Computed values

Q: What does BEEF-vdW give for HgZn2AgMg2 (space group C2/m) (remark: doubtful: the cell and its end members may not have kept one structure)?
A: The energy of mixing from Mg2AgZn3 and Mg2AgHg3 in the R-3m structure is 7.251 meV/atom.